Simulation summary

[HSE06 on r2SCAN geometries] amorphous InGaZnO₄, In atom (bonded to 5 O; 2.17 Å from the defect) at an O vacancy (charge 0; the missing O was bonded to 3 In and 1 Ga; nearest metals In at 1.7 Å, In at 2.2 Å, Ga at 2.2 Å, In at 2.3 Å and Ga at 3.5 Å) (remark: such values missed their lab check, which had only other elements; a learned potential made the glass; it may ionize in a larger cell): quadrupole coupling C_Q of ¹¹⁵In = -152 MHz